Task: estimate the PBEsol result for GdRbS2(11-20) (space group R-3m) (8.1 Å thick film).
Answer: mean distance to the nearest neighbour 2.794 Å, distance between the film's outermost nuclei 6.574 Å and shortest distance between two atoms 2.590 Å